formula & space group & system & theory & calculated smallest direct gap [eV] & experiment \\
\hline
Ba2AlGaSn2H2 & P3m1, #156 & +2.25% axial strain in the [0001] direction & PBEsol & 0.532 & - \\
PdSBr & C2/m, #12 & - & HSE06 & 1.818 & - \\
cubic indium germanate & - & uniaxial [110] strain of +2.4%, laterally clamped & PBEsol & 1.175 & unstrained In2Ge2O7 (C2/m): band gap 4.43 eV \\
ZrPtS4 & P2/m & +1% uniaxial strain along [001], other dimensions held & evGW0@r²SCAN & 1.974 & - \\